compound, space group, case, functional, remark, result
Br₅ClCsLiSn, "P1, triclinic", -, r2SCAN+D3(BJ), -, formation energy -1.5 eV/atom
Hf₂NTaTi, "P4/mmm, tetragonal", -, r2SCAN meta-GGA, without LO-TO splitting, highest zone-center phonon frequency 569 cm-1
MgPb₂Se₄Sn, "C2/m, monoclinic", -, HSE06 hybrid DFT, -, computed smallest direct gap 0.966 eV
Br₄Fr₂IP, "I4mm, tetragonal", -, HSE06 hybrid DFT, -, volume 44 Å³/atom
AuTiZr₂, "P4/mmm, tetragonal", -, MS1, -, volume 20 Å³/atom
Ca₂NbO₇Ta, "Cm, monoclinic", -, r2SCAN+D3(BJ), -, hole mass (harmonic mean over directions) 1.845 m_e; highest zone-centre vibration of the computed cell 899.1 cm⁻¹; energy of mixing from Ca2Nb2O7 and Ca2Ta2O7 in the C2/m structure 0.012 meV/atom
Ga3AlNAs3, Pm, -0.5% biaxial strain in the (001) plane, GFN1-xTB (tight binding), -, volume 20 Å³/atom
Ag2Cu2Al5In3, Fmm2, -, DFT (PBEsol), -, bulk modulus 81 GPa